DFT results

Task: estimate the PBEsol result for the Si(001) surface with 1 added Al and 3 added H (configuration 838195).
Answer: energy from the start -0.12 eV